Computed values

wurtzite aluminum nitride in P6$_{3}$mc, iridium atom occupying an aluminum lattice site ($\mathrm{Ir_{Al}}$), charge -1, spin 3/2, about C3v symmetry, nucleus: Al with 4 N at 1.85 to 1.90 Å, 3.2 Å from the atom with the most spin, mean of 3 alike by HSE06 hybrid DFT (remark: the isotropic part lacks core polarization) → a$_{iso}$(²⁷Al) 2.16 MHz, ²⁷Al anisotropic hyperfine constant b (A∥ = a + 2b) 0.45 MHz